Simulation summary

1. amorphous SiO₂ with 4.1 OH groups/nm², surface O atom (bonded to Si, and to B of the adsorbate; accepting an H bond from O; 0.7 Å below the adsorbate-free surface's top heavy atom) beside reacted BH3 (split into BH2 (on O) and H (on Si)), coverage 0.69 per nm²: PBEsol ΔSCF on r²SCAN+rVV10 geometries (remark: its lab check passed, but had no case like this; one small patch, and a learned potential made the glass; the surface is metastable, as it has a lower form; other products may be lower) O 1s core ionization energy (relative to the vacuum level of the surface with no adsorbate, calibrated using one experimental peak) 538.90 eV, O 1s CLS relative to the substrate component 0.73 eV